Within PET-OMAD-S+D3(BJ) (machine-learned potential), GeGaAsSe [P3m1, #156] (remark: without LO-TO splitting) is found to have an ω_max(Γ) of 314 cm⁻¹.
CuAl2-type CuIn2 [I4/mcm, #140] was studied in DFT-HSE06 (remark: without LO-TO splitting), where its ω_max(Γ) equals 168 cm⁻¹.
Within PET-OMat-S+D3(BJ) (machine-learned potential), KRb2P [Fm-3m, #225] (remark: without LO-TO splitting) is found to have an ω_max(Γ) of 132 cm⁻¹.
Cd4Co [I4/m, #87] (under biaxial strain of +2.25% in the (001) plane) was studied in PET-OMat-S (machine-learned potential) (remark: without LO-TO splitting), where its ω_max(Γ) equals 192 cm⁻¹.
Within DFT-PBEsol, ZrOsIrAl [F-43m, #216] (remark: without LO-TO splitting) is found to have an ω_max(Γ) of 287 cm⁻¹.
Na2CuPS4 [I-4] was studied in PET-OMAD-S (machine-learned potential) (remark: without LO-TO splitting), where its ω_max(Γ) equals 506 cm⁻¹.
C2Cl4S2 [P21/c, #14] (under 6 GPa pressure) was studied in PET-OMat-S+D3(BJ) (machine-learned potential) (remark: without LO-TO splitting), where its ω_max(Γ) equals 840 cm⁻¹.
Within DFT-PBEsol, K4SeSO6 [P3m1, #156] (remark: without LO-TO splitting) is found to have an ω_max(Γ) of 941 cm⁻¹.